amorphous SiO2 with 4.1 OH per 100 Å² of surface, reaction O-H* + Hf(NMe2)4 → O-Hf(NMe2)3* + HNMe2 (Hf(NMe2)4 = tetrakis(dimethylamido)hafnium) at a full inhibitor layer of HCOOH (bound by HCOOH + OH* → CHO2* + H2O; 4.1 per nm²), less one molecule per cell,, 1.45 nm² surface unit cell by rev-vdW-DF2//r²SCAN+rVV10 (remark: not checked against measurements; from a constrained structure, not a true saddle; one patch of a glass that a learned potential made; the slab has a lower form) -> transition-state energy (relative to the separated reactants) -0.79 eV, activation barrier (from the adsorbed state) 0.05 eV
a-Si3N4 slab terminated by NH2 (4.3 nm⁻²) and NH (4.3 nm⁻²), reaction [C6H4S]H* + RuO4 → [C6H4S]ORuO2(OH)* at a full inhibitor layer of benzenethiol (bound by PhSH + NH2* → C6H5S* + NH3; 3.4 per nm²), 1.16 nm² surface unit cell by HSE06-D3(BJ)//r²SCAN+rVV10 (remark: not checked against measurements; its edge-sharing tetrahedra may be unusually reactive; one patch of a glass that a learned potential made; the slab has a lower form) -> transition-state energy (relative to the separated reactants) 0.37 eV, activation barrier (from the adsorbed state) 0.73 eV, reaction energy (from the separated reactants to the adsorbed products) -2.23 eV
pristine W(110), reaction Ru(tmm)(CO)3 → Ru(tmm)(CO)2* + CO* (Ru(tmm)(CO)3 = tricarbonyl(trimethylenemethane)ruthenium) at a full inhibitor layer of 3-hexyne (bound by hexyne → C6H9* + ½ H2; 3.4 per nm²), 1.48 nm² surface unit cell by r²SCAN+rVV10 (remark: not checked against measurements; a higher saddle may lie on the way) -> transition-state energy (relative to the separated reactants) 2.35 eV, activation barrier (from the adsorbed state) 2.85 eV, shift of the transition-state energy by the inhibitor (inhibited less uninhibited surface, each at its best site) 8.08 eV
clean TiN (100) facet, reaction MoF6 → MoF6* (between the inhibitors) at a full inhibitor layer of butylphosphonic acid (bound by BuPO3H2 → PC4H10O3* + ½ H2; 5.6 per nm²), less one molecule per cell,, 1.78 nm² surface unit cell by rev-vdW-DF2//r²SCAN+rVV10 (remark: not checked against measurements; the top may be a constrained point on the way into the layer) -> transition-state energy (relative to the separated reactants) -0.77 eV
pristine Ru(0001), reaction Hf(OtBu)4 → Hf(OtBu)3* + OtBu* (Hf(OtBu)4 = tetrakis(tert-butoxo)hafnium) at a full inhibitor layer of acetylacetone (enol) (bound by Hacac → C5H7O2* + ½ H2; 2.5 per nm²), less one molecule per cell,, 1.57 nm² surface unit cell by optB88-vdW//r²SCAN+rVV10 (remark: not checked against measurements; from a constrained structure, not a true saddle) -> transition-state energy (relative to the separated reactants) -0.04 eV, activation barrier (from the adsorbed state) 1.49 eV, shift of the transition-state energy by the inhibitor (inhibited less uninhibited surface, each at its best site) 1.89 eV
amorphous Al2O3 with 7.2 OH per 100 Å² of surface, reaction O-[C3H9Si]* + MoCp2H2 → O-MoH(C5H5)2* + [C3H9Si]H (MoCp2H2 = bis(cyclopentadienyl)dihydridomolybdenum) at a full inhibitor layer of (dimethylamino)trimethylsilane (bound by SiMe3(NMe2) + H* → SiC3H9* + C2H7N; 2.7 per nm²), 1.11 nm² surface unit cell by rev-vdW-DF2//r²SCAN+rVV10 (remark: not checked against measurements; from a constrained structure, not a true saddle; one patch of a glass that a learned potential made; the slab has a lower form) -> transition-state energy (relative to the separated reactants) 2.98 eV, activation barrier (from the adsorbed state) 3.57 eV